gaseous Zr(MeCp)2Me⁺, singlet, cation of: methylbis(methylcyclopentadienyl)zirconium | ωB97X-D3(BJ) | Hirshfeld charge of the zirconium atom 0.68 e | Hirshfeld charge on each methylcyclopentadienyl ligand 0.24 e | Hirshfeld (stockholder) charge of the coordinated methyl group -0.15 e
gaseous ZrCl4(OH2)⁻, doublet, anion of: aquatetrachlorozirconium | ωB97X-D3(BJ) | Hirshfeld charge of the zirconium atom 0.32 e | least positive Hirshfeld partial charge among the chlorine atoms -0.36 e | most positive stockholder (Hirshfeld) charge of any Cl atom -0.33 e | Hirshfeld charge on the aqua ligand 0.08 e | spin population (Hirshfeld) of the zirconium atom 0.82 | lowest Hirshfeld spin population on a single Cl atom 0.02
gaseous Zr(OMe)4(OH2), name: aquatetramethoxozirconium | ωB97X-D3(BJ) | Hirshfeld charge of the zirconium atom 0.79 e | q_min (Hirshfeld, one OMe ligand) -0.25 e | highest sum of Hirshfeld atomic charges within one methoxide ligand -0.21 e | Hirshfeld charge on the aqua ligand 0.15 e
gaseous Zr(NH2)⁻, triplet, anion of: amidozirconium | ωB97X-D3(BJ) | Hirshfeld charge of the zirconium atom -0.66 e | Hirshfeld charge of the amido ligand -0.34 e | spin population (Hirshfeld) of the zirconium atom 1.96 | Hirshfeld spin density on the amido ligand 0.04